Simulation summary

r2SCAN+U gives VTiCa2O6 (C2/m) an unsigned quadrupole coupling constant (QCC) of Ti of 17.2 MHz, a frequency of the uppermost Ti NQR line of 3.65 MHz, an electric field gradient V_zz at V of 5.58 ×10²¹ V/m², a V quadrupolar asymmetry parameter η_Q of 0.08, an unsigned quadrupole coupling constant (QCC) of V of 7.01 MHz and a frequency of the uppermost V NQR line of 1.50 MHz.
r2SCAN+rVV10 gives Tl2ReBr4Cl2 (C2/m) an unsigned quadrupole coupling constant (QCC) of Cl of 26.0 MHz and a frequency of the uppermost Cl NQR line of 13.0 MHz.
r2SCAN gives SrIr3Ge2 (P6/mmm) an unsigned quadrupole coupling constant (QCC) of Ge of 34.9 MHz and a frequency of the uppermost Ge NQR line of 5.82 MHz.
r2SCAN predicts that AlGaTi4O2 (P-6m2) has an unsigned quadrupole coupling constant (QCC) of Al of 13.1 MHz, a frequency of the uppermost Al NQR line of 3.92 MHz, an electric field gradient V_zz at O of -0.37 ×10²¹ V/m², an O quadrupolar asymmetry parameter η_Q of 0.00, an unsigned quadrupole coupling constant (QCC) of O of 0.229 MHz and a frequency of the uppermost O NQR line of 0.069 MHz.
r2SCAN+rVV10 predicts that La2Ba2Se5 (Cmce) has an unsigned quadrupole coupling constant (QCC) of La of 7.81 MHz and a frequency of the uppermost La NQR line of 1.63 MHz.
r2SCAN+rVV10 gives TaHTeSe (R3m) an unsigned quadrupole coupling constant (QCC) of H of 0.044 MHz, a frequency of the uppermost H NQR line of 0.033 MHz, an electric field gradient V_zz at Te of -6.17 ×10²¹ V/m², a Te quadrupolar asymmetry parameter η_Q of 0.00, an electric field gradient V_zz at Se of -2.15 ×10²¹ V/m² and a Se quadrupolar asymmetry parameter η_Q of 0.00.
r2SCAN gives Mn2La2O3Se2 (I4/mmm) an unsigned quadrupole coupling constant (QCC) of Mn of 64.9 MHz, a frequency of the uppermost Mn NQR line of 19.5 MHz, an electric field gradient V_zz at Se of 1.47 ×10²¹ V/m² and a Se quadrupolar asymmetry parameter η_Q of 0.00.
r2SCAN+rVV10 gives C12H8Cl3NO2S (P-1) an unsigned quadrupole coupling constant (QCC) of S of 5.84 MHz and a frequency of the uppermost S NQR line of 2.99 MHz.
r2SCAN gives GaTaNi2 (P63/mmc) an unsigned quadrupole coupling constant (QCC) of Ta of 1705 MHz, a frequency of the uppermost Ta NQR line of 365 MHz, an electric field gradient V_zz at Ga of 11.5 ×10²¹ V/m², a Ga quadrupolar asymmetry parameter η_Q of 0.00, an unsigned quadrupole coupling constant (QCC) of Ga of 47.5 MHz and a frequency of the uppermost Ga NQR line of 23.8 MHz.
r2SCAN predicts that TiS (titanium monosulfide) (I41md) has an unsigned quadrupole coupling constant (QCC) of S of 1.80 MHz and a frequency of the uppermost S NQR line of 0.994 MHz.
r2SCAN+rVV10 gives Ba6As2NS (P21/c) an unsigned quadrupole coupling constant (QCC) of N of 0.446 MHz, a frequency of the uppermost N NQR line of 0.433 MHz, an electric field gradient V_zz at S of -1.53 ×10²¹ V/m², a S quadrupolar asymmetry parameter η_Q of 0.97, an unsigned quadrupole coupling constant (QCC) of S of 2.57 MHz and a frequency of the uppermost S NQR line of 1.47 MHz.
r2SCAN gives HfBaN2 (P4/nmm) an unsigned quadrupole coupling constant (QCC) of Hf of 580 MHz and a frequency of the uppermost Hf NQR line of 124 MHz.
r2SCAN gives V2TiB2 (P4/mbm) an unsigned quadrupole coupling constant (QCC) of V of 1.03 MHz, a frequency of the uppermost V NQR line of 0.217 MHz, an electric field gradient V_zz at B of 0.30 ×10²¹ V/m², a B quadrupolar asymmetry parameter η_Q of 0.18, an unsigned quadrupole coupling constant (QCC) of B of 0.291 MHz and a frequency of the uppermost B NQR line of 0.146 MHz.
r2SCAN gives SrPdZnSb2 (P4/nmm) an unsigned quadrupole coupling constant (QCC) of Pd of 72.1 MHz, a frequency of the uppermost Pd NQR line of 21.6 MHz, an electric field gradient V_zz at Zn of -1.21 ×10²¹ V/m², a Zn quadrupolar asymmetry parameter η_Q of 0.00, an unsigned quadrupole coupling constant (QCC) of Zn of 3.56 MHz and a frequency of the uppermost Zn NQR line of 1.07 MHz.
r2SCAN predicts that HfNbSn (I4mm) has an unsigned quadrupole coupling constant (QCC) of Nb of 30.3 MHz, a frequency of the uppermost Nb NQR line of 5.05 MHz, an electric field gradient V_zz at Sn of -1.88 ×10²¹ V/m² and a Sn quadrupolar asymmetry parameter η_Q of 0.00.
r2SCAN+rVV10 gives C11H15ClN2O3S (P-1) an unsigned quadrupole coupling constant (QCC) of Cl of 66.4 MHz and a frequency of the uppermost Cl NQR line of 33.2 MHz.
r2SCAN+U+rVV10 gives NiCoCl4 (P2/m) an unsigned quadrupole coupling constant (QCC) of Co of 94.7 MHz and a frequency of the uppermost Co NQR line of 20.2 MHz.
r2SCAN+rVV10 gives NaLiTlCl3 (P21/m) an unsigned quadrupole coupling constant (QCC) of Li of 0.048 MHz, a frequency of the uppermost Li NQR line of 0.024 MHz, an electric field gradient V_zz at Tl of 5.05 ×10²¹ V/m² and a Tl quadrupolar asymmetry parameter η_Q of 0.80.
r2SCAN predicts that Ti2Zr2Mg3 (Cmmm) has an unsigned quadrupole coupling constant (QCC) of Ti of 3.60 MHz and a frequency of the uppermost Ti NQR line of 0.755 MHz.
r2SCAN gives Ca3NbAs3O (Pnma) an unsigned quadrupole coupling constant (QCC) of O of 0.188 MHz and a frequency of the uppermost O NQR line of 0.055 MHz.
r2SCAN+U gives VGaO3 (Cmcm) an unsigned quadrupole coupling constant (QCC) of V of 5.73 MHz and a frequency of the uppermost V NQR line of 1.13 MHz.
r2SCAN predicts that CaRb3As2O6 (P-3m1) has an unsigned quadrupole coupling constant (QCC) of As of 108 MHz, a frequency of the uppermost As NQR line of 53.8 MHz, an electric field gradient V_zz at O of 10.7 ×10²¹ V/m², an O quadrupolar asymmetry parameter η_Q of 0.19, an unsigned quadrupole coupling constant (QCC) of O of 6.60 MHz and a frequency of the uppermost O NQR line of 1.97 MHz.
r2SCAN+rVV10 predicts that C36H26Cl2N2O8 (P-1) has an unsigned quadrupole coupling constant (QCC) of Cl of 67.6 MHz and a frequency of the uppermost Cl NQR line of 33.9 MHz.
r2SCAN+rVV10 predicts that GdLa3O (Pm-3m) has an unsigned quadrupole coupling constant (QCC) of O of 0.054 MHz and a frequency of the uppermost O NQR line of 0.016 MHz.
r2SCAN predicts that AlAu4Ba2Si3 (P-4m2) has an unsigned quadrupole coupling constant (QCC) of Al of 6.35 MHz and a frequency of the uppermost Al NQR line of 1.91 MHz.
r2SCAN predicts that RuMn3Nb2 (P63/mmc) has an unsigned quadrupole coupling constant (QCC) of Mn of 17.9 MHz, a frequency of the uppermost Mn NQR line of 5.29 MHz, an electric field gradient V_zz at Ru of -2.66 ×10²¹ V/m², a Ru quadrupolar asymmetry parameter η_Q of 0.25, an unsigned quadrupole coupling constant (QCC) of Ru of 29.6 MHz and a frequency of the uppermost Ru NQR line of 8.77 MHz.
r2SCAN predicts that Ni6La2B (R-3m) has an unsigned quadrupole coupling constant (QCC) of Ni of 15.3 MHz, a frequency of the uppermost Ni NQR line of 8.57 MHz, an electric field gradient V_zz at B of -0.34 ×10²¹ V/m², a B quadrupolar asymmetry parameter η_Q of 0.00, an unsigned quadrupole coupling constant (QCC) of B of 0.330 MHz and a frequency of the uppermost B NQR line of 0.165 MHz.
r2SCAN gives TaTiCAs (P-3m1) an unsigned quadrupole coupling constant (QCC) of Ta of 182 MHz, a frequency of the uppermost Ta NQR line of 39.0 MHz, an electric field gradient V_zz at As of -4.60 ×10²¹ V/m², an As quadrupolar asymmetry parameter η_Q of 0.00, an unsigned quadrupole coupling constant (QCC) of As of 34.6 MHz and a frequency of the uppermost As NQR line of 17.3 MHz.
r2SCAN+U gives MnZnTeO6 (P-31c) an unsigned quadrupole coupling constant (QCC) of Mn of 4.94 MHz, a frequency of the uppermost Mn NQR line of 1.48 MHz, an electric field gradient V_zz at Te of 4.58 ×10²¹ V/m², a Te quadrupolar asymmetry parameter η_Q of 0.02, an electric field gradient V_zz at O of -11.6 ×10²¹ V/m² and an O quadrupolar asymmetry parameter η_Q of 0.52.
r2SCAN gives Ga2Pd4MgSc (P4/mmm) an unsigned quadrupole coupling constant (QCC) of Pd of 37.7 MHz and a frequency of the uppermost Pd NQR line of 11.0 MHz.
r2SCAN+U gives TlCeCdBr6 (P-31c) an unsigned quadrupole coupling constant (QCC) of Br of 93.7 MHz and a frequency of the uppermost Br NQR line of 52.1 MHz.
r2SCAN predicts that In2Zn2Au3 (C2/m) has an unsigned quadrupole coupling constant (QCC) of In of 78.9 MHz and a frequency of the uppermost In NQR line of 12.3 MHz.